Calculated properties

Q: What does DFT-r2SCAN give for Tm₅AsS₅ (space group #12)?
A: The transport spin polarization (negative if minority spins dominate) is 0.00 %, the min. plasma freq. over all directions is 3.52 eV, the ħω_p (largest principal component) is 4.43 eV, the ρλ product is 23.7 10⁻¹⁶ Ω m², the (ρλ)_min (best transport axis) is 20.1 10⁻¹⁶ Ω m² and the ρ0λ along the worst transport axis is 29.6 10⁻¹⁶ Ω m².

Task: estimate the DFT-r2SCAN result for Y₂Au₆Cd (space group #71).
Answer: transport spin polarization (negative if minority spins dominate) 0.00 %, min. plasma freq. over all directions 3.80 eV, ħω_p (largest principal component) 5.26 eV, ρλ product 16.6 10⁻¹⁶ Ω m², (ρλ)_min (best transport axis) 13.5 10⁻¹⁶ Ω m² and ρ0λ along the worst transport axis 24.5 10⁻¹⁶ Ω m²

Q: What does DFT-r2SCAN give for Ag₃Au₃In (space group #44)?
A: The transport spin polarization (negative if minority spins dominate) is 0.00 %, the min. plasma freq. over all directions is 6.51 eV, the ħω_p (largest principal component) is 7.81 eV, the ρλ product is 11.3 10⁻¹⁶ Ω m², the (ρλ)_min (best transport axis) is 9.6 10⁻¹⁶ Ω m² and the ρ0λ along the worst transport axis is 14.2 10⁻¹⁶ Ω m².

Task: estimate the DFT-r2SCAN result for Pt2Au4Ga (space group Cmmm).
Answer: transport spin polarization (negative if minority spins dominate) 0.00 %, min. plasma freq. over all directions 2.52 eV, ħω_p (largest principal component) 4.69 eV, ρλ product 22.6 10⁻¹⁶ Ω m², (ρλ)_min (best transport axis) 15.2 10⁻¹⁶ Ω m² and ρ0λ along the worst transport axis 46.7 10⁻¹⁶ Ω m²

Q: What does DFT-r2SCAN give for L12 Cu₃Al?
A: The transport spin polarization (negative if minority spins dominate) is 0.00 %, the min. plasma freq. over all directions is 9.27 eV, the ħω_p (largest principal component) is 9.27 eV, the ρλ product is 6.9 10⁻¹⁶ Ω m², the (ρλ)_min (best transport axis) is 6.9 10⁻¹⁶ Ω m² and the ρ0λ along the worst transport axis is 6.9 10⁻¹⁶ Ω m².

Task: estimate the DFT-r2SCAN result for KAu₄Ga₆ (space group #139).
Answer: transport spin polarization (negative if minority spins dominate) 0.00 % and range of the plasma energy ħω_p over all directions (highest minus lowest) 2.33 eV

Q: What does DFT-r2SCAN give for Cu₄Be₃Zn (space group #123)?
A: The transport spin polarization (negative if minority spins dominate) is 0.00 %, the min. plasma freq. over all directions is 8.57 eV, the ħω_p (largest principal component) is 9.00 eV, the ρλ product is 7.3 10⁻¹⁶ Ω m², the (ρλ)_min (best transport axis) is 7.0 10⁻¹⁶ Ω m² and the ρ0λ along the worst transport axis is 8.0 10⁻¹⁶ Ω m².

Q: What does DFT-r2SCAN give for TiTaC₂ (space group #141)?
A: The transport spin polarization (negative if minority spins dominate) is 0.00 %, the min. plasma freq. over all directions is 5.37 eV, the ħω_p (largest principal component) is 6.29 eV, the ρλ product is 10.2 10⁻¹⁶ Ω m², the (ρλ)_min (best transport axis) is 9.6 10⁻¹⁶ Ω m² and the ρ0λ along the worst transport axis is 11.8 10⁻¹⁶ Ω m².